Calculated properties

Crystal & Functional & Remark & Result \\
\hline
glassy GeAsSbTe (atomic ratio Ge:As:Sb:Te = 22:11:5:62) & r2SCAN+rVV10 & a learned potential made the glass & density 5.451 g cm⁻³; elastic modulus (E) 21.739 GPa; average atomic coordination 2.690; average nearest-neighbor bond length 2.696 Å; ΔE$_f$ 0.058 eV per atom \\
melt-quenched amorphous TiCuSi (atomic ratio Ti:Cu:Si = 53:15:32) & DFT-r2SCAN & a learned potential made the glass & density 4.85 g cm⁻³ \\
glassy Al$_{37.2}$Hf$_{2.4}$O$_{60.5}$ & r2SCAN+rVV10 & a learned potential made the glass & density 3.710 g cm⁻³; elastic modulus (E) 168.801 GPa; average cation coordination number 4.723; average nearest-neighbor bond length 1.836 Å; ΔE$_f$ -3.258 eV per atom \\
glassy GeTeSe (atomic ratio Ge:Te:Se = 24:44:32) & r2SCAN+rVV10 & a learned potential made the glass & density 4.91 g cm⁻³ \\
glassy Al$_{18.6}$Hf$_{17.9}$O$_{63.6}$ & r2SCAN+rVV10 & a learned potential made the glass & density 6.792 g cm⁻³; elastic modulus (E) 157.935 GPa; average cation coordination number 5.519; average nearest-neighbor bond length 1.979 Å; ΔE$_f$ -3.484 eV per atom \\
glassy Si$_{21.5}$Mg$_{13.8}$Al$_{3.1}$O$_{61.5}$ & r2SCAN+rVV10 & a learned potential made the glass & density 2.62 g cm⁻³ \\
glassy GeSbTeSe (atomic ratio Ge:Sb:Te:Se = 28:16:29:27) & r2SCAN+rVV10 & a learned potential made the glass & density 5.245 g cm⁻³; elastic modulus (E) 22.386 GPa; average atomic coordination 2.797; average nearest-neighbor bond length 2.644 Å; ΔE$_f$ -0.057 eV per atom \\
glassy GeSe (atomic ratio Ge:Se = 33:67) & r2SCAN+rVV10 & a learned potential made the glass & density 4.083 g cm⁻³; elastic modulus (E) 15.166 GPa; average atomic coordination 2.657; average nearest-neighbor bond length 2.381 Å; ΔE$_f$ -0.191 eV per atom \\
glassy Ta$_{21.9}$Bi$_{9.4}$O$_{68.8}$ & r2SCAN+rVV10 & a learned potential made the glass & density 8.014 g cm⁻³; elastic modulus (E) 76.941 GPa; average cation coordination number 5.731; average nearest-neighbor bond length 2.081 Å; ΔE$_f$ -2.654 eV per atom \\
glassy Ga$_{12.2}$Sn$_{11.4}$Zn$_8$Zr$_{6.5}$O$_{62}$ & r2SCAN+rVV10 & a learned potential made the glass & density 5.773 g cm⁻³; elastic modulus (E) 119.265 GPa; average cation coordination number 5.264; average nearest-neighbor bond length 2.019 Å; ΔE$_f$ -2.162 eV per atom \\
glassy Si$_{24.9}$Al$_{8.1}$B$_{2.1}$O$_{65}$ & r2SCAN+rVV10 & a learned potential made the glass & density 2.31 g cm⁻³ \\
glassy GeSiS (atomic ratio Ge:Si:S = 21:12:67) & a learned potential & - & density 2.072 g cm⁻³; atomic density 31.111 atoms/nm³; average coordination number Z 2.663 \\
glassy Si–Al–La–O–N (16 at.% Si, 15.1 at.% Al, 9.8 at.% La, 38.4 at.% O and 20.7 at.% N) & a learned potential & - & density 3.940 g cm⁻³; atomic density 75.919 atoms/nm³; average cation coordination number 4.836 \\
amorphous In55Ga37W8 oxide & r2SCAN+rVV10 & a learned potential made the glass & density 6.459 g cm⁻³; elastic modulus (E) 109.826 GPa; average cation coordination number 5.279; average nearest-neighbor bond length 2.052 Å; ΔE$_f$ -1.918 eV per atom \\
amorphous Sn54Mg26Ga20 oxide & r2SCAN+rVV10 & a learned potential made the glass & density 5.68 g cm⁻³ \\
glassy In$_{31.6}$Ga$_{8.4}$O$_{60}$ & r2SCAN+rVV10 & a learned potential made the glass & density 6.680 g cm⁻³; elastic modulus (E) 109.003 GPa; average cation coordination number 5.488; average nearest-neighbor bond length 2.119 Å; ΔE$_f$ -1.834 eV per atom \\